Relaxed structures from a DFT study of Al on Cd's site at the Cd core of the Frank partial of interstitial type in CdTe (F-43m)

They can include metastable forms and reference structures, such as a clean host or a free molecule. Learned potentials proposed many of the starting structures, and made any amorphous part.

The defect in the dipole's cell (AlCd311Te312, charge +3), relaxed in r2SCAN:
624
Lattice="24.1519 -24.6526 0.0031 23.9229 24.6526 -0.1369 0 0 18.5481" pbc="T T T"
Cd 36.174 -7.939 -0.06
Cd 36.686 -1.299 -0.087
Te 33.496 3.332 -0.088
Cd 28.006 4.263 -0.064
Te 19.87 7.142 -0.058
Te 28.041 7.109 -0.078
Cd 22.59 8.016 -0.072
Cd 30.704 8.137 -0.094
Te 22.685 10.868 -0.088
Te 30.767 11 -0.108
Cd 25.374 11.804 -0.101
Cd 17.425 12.185 -0.072
Cd 33.291 12.356 -0.114
Cd 28.09 15.641 -0.122
Cd 27.949 -18.418 -0.027
Te 27.942 -15.6 -0.026
Cd 30.634 -14.743 -0.023
Te 14.709 -12.578 0.001
Te 30.653 -11.921 -0.03
Te 22.642 -11.821 -0.026
Cd 17.264 -11.267 -0.011
Cd 33.421 -11.322 -0.03
Cd 25.312 -10.846 -0.031
Te 9.514 -9.47 0.009
Te 33.398 -8.453 -0.039
Te 17.371 -8.424 -0.009
Cd 12.068 -8.159 0.028
Te 25.346 -8.006 -0.034
Cd 19.943 -7.165 -0.021
Cd 28.044 -7.114 -0.038
Cd 6.781 -5.099 0.014
Te 19.974 -4.306 -0.021
Te 28.103 -4.258 -0.039
Cd 30.828 -3.446 -0.042
Cd 22.643 -3.305 -0.026
Te 6.721 -2.28 -0.001
Te 30.836 -0.549 -0.028
Te 22.621 -0.448 -0.031
Cd 17.06 0.313 -0.031
Cd 25.328 0.47 -0.017
Te 17.021 3.328 0.021
Te 25.305 3.32 -0.048
Cd 19.744 4.258 -0.032
Te 11.864 8.568 0.027
Cd 14.703 8.772 -0.029
Te 14.646 11.65 -0.048
Te 12.236 -5.337 0.052
Cd 11.832 5.808 0.298
Te 8.08 1.561 2.004
Cd 13.676 -1.03 2.091
Te 40.357 1.382 2.075
Cd 45.486 2.395 2.139
Cd 34.592 8.674 2.143
Te 40.258 -5.799 2.191
Cd 43.024 -5.187 2.193
Te 16.017 -4.686 2.236
Te 43.152 -2.367 2.163
Cd 8.073 -1.237 2.224
Te 35.023 -0.923 2.154
Cd 5.383 2.402 2.173
Te 12.866 4.118 2.236
Cd 32.089 4.333 2.237
Te 37.352 4.563 2.227
Cd 39.952 5.775 2.199
Te 32.116 7.21 2.217
Cd 26.658 8.036 2.241
Te 26.734 10.881 2.219
Te 18.651 11.085 2.249
Te 34.71 11.513 2.176
Cd 21.382 11.863 2.23
Cd 29.394 11.912 2.208
Te 21.423 14.704 2.205
Te 29.466 14.761 2.194
Cd 24.116 15.603 2.199
Cd 16.103 16.018 2.221
Cd 32.052 15.973 2.198
Te 24.116 18.439 2.174
Cd 26.772 19.422 2.18
Cd 24.133 23.231 2.155
Te 24.187 -23.252 2.262
Te 21.386 -19.449 2.293
Cd 24.02 -18.414 2.291
Te 16.017 -16.075 2.324
Te 31.934 -15.735 2.284
Te 23.967 -15.594 2.292
Cd 18.617 -14.891 2.31
Cd 26.629 -14.626 2.285
Te 34.698 -12.332 2.313
Te 18.667 -12.067 2.308
Cd 13.313 -11.768 2.317
Te 26.643 -11.796 2.288
Cd 21.28 -10.918 2.295
Cd 29.344 -10.928 2.286
Te 37.443 -9.028 2.263
Te 21.327 -8.074 2.293
Te 29.377 -8.086 2.282
Cd 15.957 -7.541 2.276
Cd 32.123 -7.369 2.278
Cd 23.995 -7.073 2.29
Te 8.235 -5.854 2.31
Te 32.163 -4.484 2.27
Te 24.048 -4.222 2.284
Cd 34.94 -3.896 2.271
Cd 18.567 -3.395 2.297
Cd 26.745 -3.305 2.285
Te 2.84 -2.393 2.314
Cd 40.565 -1.392 2.253
Te 18.509 -0.51 2.296
Te 26.781 -0.448 2.288
Cd 21.204 0.478 2.281
Cd 29.484 0.49 2.294
Te 21.167 3.339 2.285
Te 29.426 3.334 2.266
Cd 23.895 4.239 2.273
Cd 15.653 4.59 2.264
Te 5.064 5.215 2.27
Cd 7.711 6.108 2.277
Te 23.963 7.087 2.251
Te 15.846 7.513 2.276
Cd 18.597 8.222 2.261
Cd 13.351 12.74 2.264
Te 13.447 -8.932 2.355
Cd 10.815 -4.602 2.368
Cd 10.548 9.489 2.375
Te 10.882 -1.764 2.46
Cd 37.844 2.014 3.15
Cd 36.831 -0.337 4.344
Cd 11.789 5.478 4.446
Cd 25.517 -22.235 4.529
Cd 38.924 -4.914 4.519
Te 39.04 -2.089 4.488
Cd 44.437 -1.424 4.485
Te 4.007 1.448 4.473
Te 44.283 1.379 4.471
Cd 41.629 2.228 4.471
Cd 8.973 2.366 4.535
Te 41.385 5.024 4.493
Te 35.955 8.024 4.532
Cd 30.717 8.148 4.533
Cd 38.516 9.319 4.508
Te 22.689 10.87 4.548
Te 30.776 11.007 4.523
Cd 25.378 11.807 4.538
Cd 33.321 12.325 4.5
Te 25.439 14.65 4.516
Te 17.38 15.008 4.546
Cd 20.135 15.678 4.528
Cd 28.1 15.652 4.511
Te 20.153 18.505 4.506
Te 28.118 18.491 4.487
Cd 22.839 19.402 4.502
Te 22.891 22.235 4.482
Te 25.31 -19.412 4.592
Cd 20.077 -18.525 4.615
Cd 27.951 -18.433 4.589
Te 20.011 -15.721 4.622
Te 27.932 -15.613 4.596
Cd 30.618 -14.755 4.583
Cd 22.646 -14.647 4.612
Te 14.713 -12.515 4.645
Te 30.637 -11.932 4.604
Te 22.647 -11.818 4.614
Cd 33.395 -11.312 4.631
Cd 17.269 -11.215 4.615
Cd 25.318 -10.837 4.609
Te 9.524 -9.49 4.647
Te 33.366 -8.456 4.608
Te 17.355 -8.377 4.599
Te 25.365 -7.995 4.607
Cd 36.146 -7.986 4.595
Cd 19.945 -7.167 4.609
Cd 28.064 -7.091 4.604
Cd 6.809 -5.064 4.605
Te 36.1 -5.072 4.598
Te 19.988 -4.308 4.597
Te 28.142 -4.232 4.603
Cd 14.701 -3.936 4.628
Cd 30.882 -3.443 4.606
Cd 22.654 -3.297 4.596
Te 6.84 -2.235 4.567
Cd 4.16 -1.371 4.602
Te 30.905 -0.522 4.624
Te 22.641 -0.442 4.588
Cd 17.105 0.411 4.622
Cd 25.349 0.476 4.594
Te 25.317 3.326 4.591
Te 16.974 3.368 4.583
Te 33.559 3.476 4.591
Cd 19.725 4.258 4.593
Cd 28.019 4.267 4.596
Te 8.982 5.172 4.599
Cd 35.916 5.222 4.591
Te 19.868 7.142 4.581
Te 28.053 7.113 4.556
Cd 22.589 8.017 4.57
Te 11.846 8.326 4.625
Cd 14.653 8.74 4.577
Te 14.607 11.614 4.583
Cd 17.386 12.163 4.562
Cd 12.052 -8.128 4.675
Te 14.591 -1.078 4.68
Te 12.153 -5.294 4.751
Te 11.715 1.765 4.936
Cd 11.561 -1.094 5.085
Cd 33.386 0.69 5.127
Cd 37.695 1.817 6.012
Cd 45.6 2.397 6.744
Cd 43.01 -5.195 6.824
Te 43.126 -2.378 6.784
Cd 40.521 -1.441 6.811
Te 7.674 1.401 6.799
Te 40.348 1.351 6.849
Cd 39.926 5.744 6.783
Te 34.692 11.565 6.849
Cd 29.398 11.913 6.841
Te 21.427 14.695 6.846
Te 29.461 14.76 6.831
Cd 24.121 15.597 6.836
Cd 32.044 15.976 6.819
Te 24.142 18.433 6.813
Cd 26.8 19.423 6.807
Cd 24.183 23.245 6.776
Te 24.301 -23.237 6.883
Te 21.416 -19.451 6.915
Te 29.212 -19.397 6.917
Cd 24.042 -18.411 6.908
Te 31.913 -15.703 6.913
Te 23.987 -15.59 6.921
Cd 18.602 -14.892 6.928
Cd 26.651 -14.624 6.919
Te 34.701 -12.391 6.921
Te 18.654 -12.063 6.933
Te 26.657 -11.791 6.923
Cd 21.27 -10.919 6.93
Cd 29.355 -10.914 6.923
Te 37.439 -9.058 6.904
Te 21.319 -8.074 6.928
Te 29.403 -8.066 6.921
Cd 15.986 -7.595 6.949
Cd 32.148 -7.323 6.93
Cd 23.985 -7.07 6.919
Te 40.241 -5.797 6.858
Te 16.102 -4.748 6.931
Te 32.216 -4.424 6.931
Te 24.036 -4.219 6.917
Cd 34.991 -3.806 6.922
Cd 18.615 -3.377 6.915
Cd 26.735 -3.305 6.915
Te 2.889 -2.39 6.911
Te 35.201 -0.669 6.942
Te 18.555 -0.5 6.916
Te 26.756 -0.448 6.92
Cd 21.238 0.485 6.905
Cd 29.455 0.461 6.934
Cd 5.07 2.446 6.877
Te 21.16 3.345 6.911
Te 29.448 3.324 6.906
Cd 23.889 4.24 6.904
Cd 32.1 4.389 6.911
Te 37.365 4.444 6.884
Cd 7.723 6.156 6.904
Te 23.969 7.089 6.886
Te 32.093 7.254 6.877
Te 15.818 7.499 6.911
Cd 26.664 8.038 6.874
Cd 18.588 8.215 6.897
Cd 34.549 8.743 6.873
Cd 10.547 9.411 6.916
Te 26.737 10.883 6.857
Te 18.643 11.075 6.877
Cd 21.378 11.854 6.866
Cd 13.347 12.718 6.908
Cd 16.095 16.021 6.868
Te 16.01 -16.098 6.956
Cd 13.315 -11.766 6.975
Te 13.457 -8.937 6.98
Te 8.176 -5.849 6.95
Cd 8.087 -1.41 6.954
Cd 15.91 4.542 6.972
Cd 10.708 -4.524 7.08
Te 12.983 4.728 7.1
Te 10.759 -1.755 7.6
Te 12.016 2.145 7.643
Te 14.542 -0.907 8.819
Cd 9.217 2.529 8.802
Te 44.321 1.37 9.046
Te 39.009 -2.002 9.108
Cd 44.438 -1.443 9.087
Cd 41.719 2.353 9.118
Te 41.415 5.108 9.097
Te 35.991 7.902 9.146
Te 20.163 18.523 9.139
Te 28.093 18.476 9.139
Cd 22.853 19.412 9.126
Te 22.908 22.247 9.093
Te 25.303 -19.403 9.232
Cd 20.121 -18.485 9.22
Cd 27.945 -18.426 9.237
Te 20.022 -15.689 9.242
Te 27.935 -15.608 9.243
Cd 30.627 -14.758 9.247
Cd 22.663 -14.64 9.235
Te 30.638 -11.937 9.241
Te 22.649 -11.814 9.244
Cd 33.407 -11.354 9.239
Cd 25.318 -10.837 9.237
Te 33.372 -8.488 9.232
Te 25.353 -7.997 9.236
Cd 36.148 -7.975 9.219
Cd 19.948 -7.16 9.248
Cd 28.051 -7.099 9.232
Te 36.11 -5.069 9.229
Cd 38.937 -4.825 9.186
Te 19.977 -4.3 9.249
Te 28.12 -4.242 9.23
Cd 14.675 -3.749 9.158
Cd 30.845 -3.411 9.238
Cd 22.647 -3.301 9.238
Te 30.919 -0.515 9.229
Te 22.626 -0.444 9.234
Cd 17.058 0.315 9.243
Cd 25.334 0.474 9.238
Te 3.933 1.431 9.235
Te 25.311 3.324 9.222
Te 33.547 3.388 9.226
Cd 19.742 4.259 9.24
Cd 28.018 4.257 9.221
Cd 35.888 5.056 9.238
Te 9.059 5.268 9.216
Te 19.869 7.142 9.215
Te 28.038 7.107 9.197
Cd 22.59 8.016 9.203
Cd 30.688 8.161 9.194
Cd 14.7 8.768 9.244
Cd 38.526 9.268 9.159
Te 22.686 10.868 9.186
Te 30.762 11.019 9.17
Te 14.644 11.645 9.223
Cd 25.376 11.803 9.176
Cd 17.422 12.178 9.201
Cd 33.289 12.368 9.163
Te 25.432 14.646 9.161
Te 17.402 15.016 9.177
Cd 28.094 15.64 9.151
Cd 20.153 15.698 9.165
Cd 25.459 -22.224 9.254
Te 14.711 -12.552 9.295
Cd 17.269 -11.255 9.264
Te 9.512 -9.458 9.284
Te 17.374 -8.414 9.266
Cd 12.067 -8.152 9.301
Te 12.234 -5.331 9.325
Cd 6.787 -5.103 9.288
Te 6.728 -2.283 9.276
Cd 4.074 -1.387 9.266
Cd 33.595 0.494 9.345
Te 17.02 3.329 9.295
Te 11.862 8.562 9.298
Cd 37.106 0.162 9.368
Cd 11.828 5.803 9.57
Te 8.08 1.561 11.282
Cd 37.741 1.939 11.317
Te 43.137 -2.354 11.412
Cd 40.53 -1.406 11.391
Cd 13.678 -1.028 11.368
Cd 45.513 2.417 11.359
Cd 40.059 5.788 11.448
Cd 34.559 8.71 11.443
Cd 24.145 23.227 11.428
Te 21.415 -19.436 11.54
Te 37.439 -9.048 11.539
Cd 32.08 -7.437 11.549
Te 40.269 -5.815 11.469
Cd 43.03 -5.176 11.463
Te 16.016 -4.682 11.51
Cd 26.734 -3.31 11.55
Cd 8.074 -1.237 11.502
Te 26.763 -0.454 11.544
Cd 21.205 0.476 11.548
Cd 29.472 0.453 11.545
Cd 5.382 2.4 11.453
Te 29.438 3.314 11.536
Te 12.864 4.117 11.512
Cd 23.892 4.236 11.542
Cd 32.099 4.348 11.54
Cd 15.651 4.59 11.539
Te 5.056 5.212 11.541
Cd 7.705 6.1 11.55
Te 23.961 7.085 11.525
Te 32.099 7.224 11.497
Cd 26.655 8.034 11.517
Cd 18.596 8.217 11.535
Te 26.733 10.88 11.497
Te 18.653 11.079 11.521
Te 34.697 11.543 11.466
Cd 21.384 11.859 11.507
Cd 29.391 11.919 11.49
Cd 13.349 12.725 11.539
Te 21.43 14.699 11.485
Te 29.466 14.766 11.473
Cd 24.119 15.61 11.479
Cd 16.098 16.003 11.492
Cd 32.054 15.974 11.479
Te 24.121 18.447 11.46
Cd 26.779 19.421 11.456
Te 24.195 -23.253 11.558
Cd 24.055 -18.41 11.554
Te 16.057 -16.073 11.621
Te 31.929 -15.743 11.555
Te 23.965 -15.594 11.562
Cd 18.648 -14.879 11.573
Cd 26.629 -14.636 11.558
Te 34.694 -12.347 11.584
Te 18.673 -12.06 11.583
Te 26.626 -11.809 11.561
Cd 13.303 -11.747 11.603
Cd 29.327 -10.959 11.56
Cd 21.288 -10.915 11.566
Te 13.442 -8.916 11.634
Te 21.324 -8.073 11.565
Te 29.336 -8.121 11.557
Cd 15.957 -7.536 11.551
Cd 23.992 -7.076 11.56
Te 8.236 -5.852 11.589
Cd 10.815 -4.598 11.643
Te 32.076 -4.558 11.551
Te 24.038 -4.226 11.552
Cd 34.849 -4.033 11.577
Cd 18.568 -3.395 11.569
Te 2.849 -2.394 11.597
Te 34.657 -1.039 11.627
Te 18.51 -0.51 11.568
Te 40.606 1.44 11.57
Te 21.165 3.337 11.556
Te 37.445 4.672 11.563
Te 15.844 7.512 11.551
Cd 10.544 9.476 11.648
Te 10.883 -1.761 11.738
Cd 36.88 -0.181 13.171
Te 38.953 -2.081 13.629
Cd 44.383 -1.406 13.737
Te 44.247 1.463 13.749
Al 41.77 2.307 13.74
Cd 11.787 5.478 13.721
Cd 25.517 -22.226 13.824
Cd 38.902 -4.905 13.763
Te 6.839 -2.232 13.846
Cd 33.398 0.485 13.757
Te 4.003 1.451 13.757
Cd 8.979 2.367 13.81
Te 33.565 3.382 13.836
Cd 28.011 4.253 13.847
Te 41.488 4.931 13.77
Te 28.048 7.103 13.83
Cd 22.589 8.014 13.846
Te 35.939 7.993 13.802
Cd 30.708 8.147 13.818
Cd 38.491 9.303 13.771
Te 22.689 10.867 13.825
Te 30.769 11.006 13.804
Cd 25.377 11.809 13.814
Cd 17.389 12.154 13.834
Cd 33.312 12.328 13.798
Te 25.44 14.653 13.795
Te 17.388 14.997 13.812
Cd 20.138 15.683 13.8
Cd 28.101 15.655 13.79
Te 20.159 18.514 13.775
Te 28.12 18.495 13.768
Cd 22.834 19.438 13.773
Te 22.852 22.28 13.75
Te 25.307 -19.406 13.876
Cd 20.186 -18.526 13.892
Cd 27.954 -18.438 13.866
Te 20.015 -15.735 13.896
Te 27.926 -15.619 13.872
Cd 30.615 -14.769 13.857
Cd 22.651 -14.657 13.888
Te 14.706 -12.529 13.917
Te 30.629 -11.948 13.877
Te 22.637 -11.829 13.89
Cd 33.39 -11.336 13.903
Cd 17.262 -11.226 13.888
Cd 25.307 -10.852 13.885
Te 9.521 -9.488 13.932
Te 33.355 -8.485 13.877
Te 17.351 -8.386 13.872
Te 25.34 -8.012 13.883
Cd 36.136 -8.006 13.868
Cd 19.941 -7.174 13.883
Cd 28.038 -7.117 13.883
Cd 6.811 -5.061 13.883
Te 36.08 -5.106 13.9
Te 19.981 -4.315 13.87
Te 28.09 -4.261 13.877
Cd 14.703 -3.935 13.904
Cd 30.82 -3.454 13.872
Cd 22.647 -3.305 13.868
Cd 4.16 -1.367 13.886
Te 30.784 -0.552 13.917
Te 22.631 -0.449 13.858
Cd 17.109 0.41 13.896
Cd 25.339 0.469 13.858
Te 25.308 3.318 13.859
Te 16.973 3.367 13.857
Cd 19.725 4.255 13.867
Te 8.979 5.173 13.874
Cd 35.876 5.183 13.891
Te 19.867 7.139 13.856
Te 11.845 8.326 13.903
Cd 14.652 8.738 13.853
Te 14.608 11.611 13.861
Cd 12.046 -8.12 13.956
Te 12.152 -5.288 14.028
Te 14.593 -1.078 13.956
Te 11.721 1.766 14.214
Cd 11.563 -1.093 14.364
Cd 37.778 2.019 14.51
Cd 40.526 -1.325 15.797
Te 40.409 1.483 15.815
Te 43.096 -2.344 16.044
Cd 39.922 5.713 16.049
Te 40.251 -5.81 16.081
Cd 43.005 -5.174 16.076
Te 7.68 1.403 16.075
Cd 45.572 2.416 16.108
Cd 32.088 4.328 16.133
Te 37.426 4.336 16.089
Te 32.097 7.208 16.136
Cd 26.663 8.033 16.146
Te 26.734 10.878 16.131
Te 34.695 11.532 16.129
Cd 21.378 11.858 16.14
Cd 29.394 11.91 16.122
Te 21.427 14.701 16.12
Te 29.46 14.758 16.109
Cd 24.118 15.612 16.107
Cd 16.101 16.008 16.128
Cd 32.04 15.979 16.101
Te 24.132 18.451 16.083
Cd 26.795 19.428 16.083
Cd 24.16 23.245 16.059
Te 24.262 -23.232 16.159
Te 21.426 -19.438 16.236
Te 29.213 -19.392 16.199
Cd 24.063 -18.407 16.204
Te 16.024 -16.135 16.188
Te 31.914 -15.7 16.191
Te 23.981 -15.591 16.205
Cd 18.611 -14.903 16.208
Cd 26.648 -14.633 16.198
Te 34.701 -12.387 16.202
Te 18.648 -12.076 16.205
Cd 13.307 -11.772 16.243
Te 26.645 -11.803 16.201
Cd 21.265 -10.929 16.207
Cd 29.345 -10.938 16.197
Te 37.444 -9.056 16.18
Te 21.307 -8.084 16.205
Te 29.379 -8.094 16.196
Cd 15.986 -7.601 16.223
Cd 32.124 -7.367 16.195
Cd 23.973 -7.082 16.199
Te 8.177 -5.846 16.229
Te 16.103 -4.753 16.206
Te 32.145 -4.482 16.189
Te 24.015 -4.232 16.196
Cd 34.885 -3.772 16.156
Cd 18.615 -3.381 16.191
Cd 26.712 -3.319 16.195
Te 2.868 -2.383 16.185
Cd 8.089 -1.408 16.231
Te 35.04 -0.797 16.167
Te 18.556 -0.504 16.191
Te 26.709 -0.464 16.201
Cd 21.241 0.48 16.181
Cd 29.398 0.461 16.228
Cd 5.079 2.452 16.154
Te 21.159 3.341 16.186
Te 29.42 3.316 16.171
Cd 23.887 4.234 16.177
Cd 15.911 4.542 16.247
Cd 7.725 6.159 16.182
Te 23.968 7.084 16.161
Te 15.819 7.5 16.187
Cd 18.59 8.215 16.173
Cd 34.551 8.704 16.156
Cd 10.547 9.414 16.194
Te 18.645 11.076 16.155
Cd 13.347 12.718 16.186
Te 13.454 -8.944 16.253
Cd 10.709 -4.522 16.36
Te 12.985 4.731 16.376
Te 10.761 -1.753 16.879
Te 12.021 2.149 16.921
Te 14.545 -0.91 18.092
Cd 9.223 2.532 18.078
Te 39.311 -1.992 18.299
Cd 33.474 0.429 18.298
Cd 41.623 2.362 18.275
Cd 38.994 -4.814 18.406
Cd 14.677 -3.752 18.433
Cd 44.4 -1.426 18.372
Te 44.236 1.384 18.359
Cd 35.847 4.944 18.387
Te 41.367 5.117 18.392
Te 36.013 7.803 18.402
Cd 38.527 9.236 18.388
Te 25.428 14.646 18.427
Cd 20.15 15.711 18.433
Te 20.148 18.539 18.399
Te 28.088 18.478 18.412
Cd 22.84 19.421 18.399
Te 22.872 22.258 18.369
Cd 25.457 -22.221 18.52
Te 25.307 -19.399 18.527
Cd 20.085 -18.495 18.535
Te 20.008 -15.698 18.53
Cd 22.65 -14.648 18.521
Te 36.152 -4.999 18.459
Cd 4.067 -1.384 18.537
Te 3.929 1.434 18.502
Te 9.063 5.272 18.491
Te 17.401 15.024 18.451
